Calculated properties

KAg3GaTa3O12 [#11], neutral oxygen vacancy (V_O), O-rich by r²SCAN => ΔEf 0.26 eV
umangite (Cu3Se2) by r²SCAN => ΔHf -0.20 eV atom⁻¹; vs experiment: formation enthalpy -96.8 kJ/mol (298.15 K, mean of direct synthesis calorimetry and electrochemical cell results)